First-principles data

crystal  space group  system  lab value  theory  result
beta-MoSi2  No. 180  +1.8% shear strain between [1-100] and [0001]  -  GGA-PBEsol  energy relative to the unstrained cell 1.996 meV/atom; shear stress 2.680 GPa
SnSi7  P-4m2  -  -  GFN1-xTB (tight binding)  volume 23.0 Å³/atom
NS2O  P-1  at 2 GPa  -  HSE06+D3(BJ)  calculated smallest direct gap 3.260 eV
CsBH4  No. 216  -  -  r²SCAN  calculated band gap 6.10 eV
ZnAlAsSe  R3m  -0.5% biaxial strain in the (0001) plane  -  B3LYP  calculated smallest direct gap 2.811 eV
MnPt8  No. 139  -  -  r²SCAN  lattice constant a 8.334 Å; lattice constant c 3.923 Å; density 19.70 g/cm³; mean distance to the nearest neighbour 2.738 Å
LaAuO2  No. 166  -  -  optPBE-vdW  calculated smallest direct gap 2.802 eV
K2MgGeS4  I-42m  -  -  LDA (VWN)  calculated smallest direct gap 2.755 eV
Ta3Mo3Al2C4  P-3m1  -  -  PET-OMat-S (machine-learned potential)  elastic constant C44 131.6 GPa; Poisson's ratio (Hill average) 0.266; longitudinal speed of sound in a polycrystal 6.013 km/s; transverse speed of sound in a polycrystal 3.394 km/s; elastic Debye temperature 478.7 K
LaTiNO2  No. 24  -  -  HSE  lattice constant a 5.594 Å; lattice constant b 5.603 Å; lattice constant c 7.750 Å; density 6.364 g/cm³; mean distance to the nearest neighbour 2.070 Å
Ti3AsN  No. 194  -  -  MS2  energy of formation -0.95 eV/atom
Sc2AlN3  No. 15  -  -  evGW0@r2SCAN  calculated band gap 1.67 eV
Se  No. 12  -  Se (metallic, P3121): density 4.79 g/cm³ (298 K)  rVV10  lattice constant a 7.409 Å; lattice constant b 4.057 Å; lattice constant c 4.691 Å; density 4.533 g/cm³; mean distance to the nearest neighbour 2.327 Å; β of the conventional cell 124.9 °
B1 NaF  -  +1.5% biaxial strain in the (111) plane  unstrained NaF (Fm-3m): a = 4.634 Å (powder, X-ray diffraction); unstrained NaF (villiaumite, Fm-3m): density 2.78 g/cm³  r²SCAN  lattice constant a 4.609 Å; density 2.850 g/cm³; mean distance to the nearest neighbour 2.305 Å; shortest distance from F to its first shell of neighbours 2.305 Å; longest distance from F to its first shell of neighbours 2.305 Å; strain normal to the (111) plane -1.254 %
YAg  No. 221  -  a = 3.62 Å (CsCl type, 298 K)  GGA-PBEsol  lattice constant a 3.581 Å; density 7.114 g/cm³; mean distance to the nearest neighbour 3.101 Å; mean distance from Ag to its 8 nearest neighbours 3.101 Å
Na2SrGeI6  No. 146  -  -  DSH  calculated smallest direct gap 4.667 eV